First-principles data

formula; symmetry; system; method; remark; volume [Å³/atom]
ordered TiSi0.5Ge0.5; P2/m; -; r²SCAN; -; 15.2
Na2PbGeSe4; Cm; -; HSE06; -; 25.7
Rb2InBiBrCl5; P1; -; PBEsol; -; 34.9
Ge3Sn6C; R3m; 6 GPa; GAM; -; 27.0
YAgSi; P-62m; -; OFR2; -; 19.5
Pd3Au; I4/mmm; at 2 GPa; HISS; doubtful: it relaxed to a cell whose proportions differ from the given one's by over 8%; 15.4
Hf3SnO8; P-43m; -; PET-OMAD-S+D3(BJ) (machine-learned potential); -; 10.7
SrLiIn4Pd2; Immm; -; r²SCAN+SOC; -; 22.3
Mg2Zn3Al; R-3m; -; r²SCAN+D3(BJ); -; 16.3
ZrNi2Hg3; P6/mmm; -; PET-OMat-S (machine-learned potential); -; 18.9
ordered AlP0.8As0.2; I-4m2; -; r²SCAN; -; 21.0
Zr6RhSn; Pm-3; -; r²SCAN+D3(BJ)+SOC; -; 20.7
RbKCaSnO4; P2/m; ε_biax = -3% in the (001) plane; r²SCAN; -; 14.7
LaNaS2; R3m; -; PET-OMAD-S (machine-learned potential); -; 25.5
Cu2ScGaS4; I-4; -; WC; -; 19.6
ordered In0.6Al0.4As; R3m; 2 GPa; PBEsol; -; 25.2
Li2CdSiSeTe3; Cm; -; HSE06; -; 28.7
SrPdRuGe2; F222; -; SevenNet-l3i5 (machine-learned potential); -; 20.0
CoNi2Fe3; C2/m; -; EAM (force field); -; 11.4
In6Sb3Te2Se; C2/m; -; PBEsol; -; 27.4
PtPdAg4; Pmmm; -; PBEsol; -; 15.9
TiNbNi2Zn2; P-3m1; -1% uniaxial strain along [1-100]; r²SCAN+rVV10; -; 13.2
MgHf3N4; Pm-3m; -; LAK; -; 11.4
Al2C; P-3m1; -; LDA; -; 13.6